At the r2SCAN level, one platinum and one silicon atom with their lattice sites swapped in PtCaSi in No. 198 (charge: 0) shows an energy cost of swapping two nearby atoms of 2.47 eV.